Computed values

| crystal | space group | system | functional | modulus of rigidity (Hill average) [GPa] | Young's modulus E in the Hill approximation [GPa] | elastic tensor component C$_{11}$ [GPa] | elastic tensor component C$_{12}$ [GPa] | elastic tensor component C$_{44}$ [GPa] |
|---|---|---|---|---|---|---|---|---|
| zinc blende beryllium selenide | F$\bar{4}$3m | at 20 GPa | PBEsol | 63.96 | 168.2 | 207.6 | 123.3 | 84.64 |